Calculated properties

| compound | space group | method | K_0 [GPa] |
|---|---|---|---|
| O₈Si₃Ti | Immm, #71 | r2SCAN | 286 |
| CaPt₃Sc₂ | P4/mmm, #123 | PBEsol | 112 |
| Sc3NiGa3Ge2 | P-62m | PBEsol | 102 |
| TiMnFeCo | F-43m | SevenNet-0 (machine-learned potential) | 133 |
| CrMo₄Ta₃ | P4/mmm, #123 | PBEsol | 253 |
| MoSe₄Te₂W₂ | Cm, #8 | PET-OMAD-S+D3(BJ) (machine-learned potential) | 72 |
| Fe2AlSi | P4/mmm | MACE-MPA-0 (machine-learned potential) | 226 |
| SnTa₈ | I4/mmm, #139 | PET-MAD-S 1.6 (machine-learned potential) | 149 |